Computed values

tetragonal Hg1 Mg1 S4 Zn2 in P-4m2, #115 by PET-OMAD-S+D3(BJ) (machine-learned potential) -> C44 30.91 GPa, Poisson's ratio from the Hill-averaged bulk and shear moduli 0.359, vL (polycrystal) 4.571 km s⁻¹, transverse sound velocity vt of the polycrystalline aggregate 2.146 km s⁻¹, θD from the mean sound velocity 261.4 K
tetragonal Ag1 S2 Sc1 in P-42_1m, #113 by PET-OMat-S (machine-learned potential) -> C44 39.24 GPa, Poisson's ratio from the Hill-averaged bulk and shear moduli 0.285, vL (polycrystal) 5.016 km s⁻¹, transverse sound velocity vt of the polycrystalline aggregate 2.752 km s⁻¹, θD from the mean sound velocity 339.8 K
tetragonal As2 Ga4 P1 Sb1 in P-4m2, #115 by GFN1-xTB (tight binding) -> C44 33.88 GPa, Poisson's ratio from the Hill-averaged bulk and shear moduli 0.304, Vickers hardness predicted by an empirical model 4.072 GPa, vL (polycrystal) 4.439 km s⁻¹, transverse sound velocity vt of the polycrystalline aggregate 2.355 km s⁻¹, θD from the mean sound velocity 268.6 K
trigonal Ba1 O8 V2 Zr1 in P-3m1, #164 by PET-OMat-S (machine-learned potential) -> C44 27.22 GPa, Poisson's ratio from the Hill-averaged bulk and shear moduli 0.311, vL (polycrystal) 5.218 km s⁻¹, transverse sound velocity vt of the polycrystalline aggregate 2.730 km s⁻¹, θD from the mean sound velocity 350.5 K
Ba3O2S in P-3m1 by MACE-MPA-0 (machine-learned potential) -> C44 29.34 GPa, Poisson's ratio from the Hill-averaged bulk and shear moduli 0.285, vL (polycrystal) 4.039 km s⁻¹, transverse sound velocity vt of the polycrystalline aggregate 2.213 km s⁻¹, θD from the mean sound velocity 250.1 K
trigonal C2 Ga2 Hf1 Sc3 in P3m1, #156 by SevenNet-l3i5 (machine-learned potential) -> C44 61.24 GPa, Poisson's ratio from the Hill-averaged bulk and shear moduli 0.266, vL (polycrystal) 5.362 km s⁻¹, transverse sound velocity vt of the polycrystalline aggregate 3.027 km s⁻¹, θD from the mean sound velocity 389.2 K
rhombohedral Mg1 S4 Tl2 in R-3m, #166 by rVV10 -> C44 9.14 GPa, Poisson's ratio from the Hill-averaged bulk and shear moduli 0.333
tetragonal Ag1 Al2 La1 Zn1 in I-4m2, #119 by PET-MAD-S 1.6 (machine-learned potential) -> C44 41.96 GPa, Poisson's ratio from the Hill-averaged bulk and shear moduli 0.304, vL (polycrystal) 4.537 km s⁻¹, transverse sound velocity vt of the polycrystalline aggregate 2.407 km s⁻¹, θD from the mean sound velocity 292.7 K
Ca2HgNP in P4/mmm by PET-OMAD-S (machine-learned potential) -> C44 40.20 GPa, Poisson's ratio from the Hill-averaged bulk and shear moduli 0.249, vL (polycrystal) 4.839 km s⁻¹, transverse sound velocity vt of the polycrystalline aggregate 2.798 km s⁻¹, θD from the mean sound velocity 344.8 K
tetragonal Co1 Ni1 Si2 Zr1 in I-4m2, #119 by PET-OMat-S (machine-learned potential) -> C44 94.45 GPa, Poisson's ratio from the Hill-averaged bulk and shear moduli 0.295, vL (polycrystal) 6.501 km s⁻¹, transverse sound velocity vt of the polycrystalline aggregate 3.505 km s⁻¹, θD from the mean sound velocity 487.4 K
tetragonal Al1 Bi2 In1 in I-42d, #122 by PET-MAD-S 1.6 (machine-learned potential) -> C44 28.76 GPa, Poisson's ratio from the Hill-averaged bulk and shear moduli 0.276, vL (polycrystal) 3.254 km s⁻¹, transverse sound velocity vt of the polycrystalline aggregate 1.809 km s⁻¹, θD from the mean sound velocity 183.1 K
tetragonal Ag1 Cu1 Ge1 Hg1 Se4 in I-4, #82 by PBEsol -> C44 26.76 GPa, Poisson's ratio from the Hill-averaged bulk and shear moduli 0.362, vL (polycrystal) 3.630 km s⁻¹, transverse sound velocity vt of the polycrystalline aggregate 1.688 km s⁻¹, θD from the mean sound velocity 195.7 K